Calculated properties

Compound	Symmetry	Case	Theory	Result
Ga6P2AsSb3	#156	-	DFT (r2SCAN)	mean atomic volume 24.9 Å³/atom
HfZrNi4B4	#65	-	HSE12s	mean atomic volume 10.1 Å³/atom
PtAu3	#12	+2.4% isotropic strain within the (001) plane	DFT (LDA)	calculated E_gap 0.00 eV
Al2BP3	P3m1	+3% uniaxial strain along [0001]	PET-OMat-S (machine-learned potential)	mean atomic volume 18.1 Å³/atom
InFeF6	#2	-0.5% strain applied along the [11-20] axis	SevenNet-l3i5 (machine-learned potential)	maximum zone-centre phonon frequency ω_max of the modelled cell 610.4 cm-1; E_strain 0.032 meV/atom; uniaxial stress σ (positive in tension) -0.136 GPa
Cs4Ag2TaNbSe8	F222	-	N12	formation energy -0.90 eV per atom
BaSrSeSO8	P3m1	-1% biaxial strain in the (10-10) plane	PET-OMAD-S (machine-learned potential)	E_strain -0.303 meV/atom; mean in-plane normal stress in the tension-positive convention -0.518 GPa
Cd2Zn3S3Se2	Imm2	+2% biaxial strain in the (010) plane	r2SCAN+D3(BJ)-ATM	mean atomic volume 23.3 Å³/atom